DFT results

HSE06 gives an arsenic dopant on a phosphorus site (As_P) in Al2GaPSb2 [Cm] (1 in 6) a calculated largest spacing between adjacent energy levels near the Fermi level of 1.369 eV and a calculated ε(lowest unoccupied) − ε(highest occupied) of 1.369 eV. HISS gives As2CaMn2 [P-3m1] a calculated largest spacing between adjacent energy levels near the Fermi level of 1.511 eV, a calculated ε(lowest unoccupied) − ε(highest occupied) of 1.511 eV and a largest local magnetic moment (spin contribution) of 4.548 μB.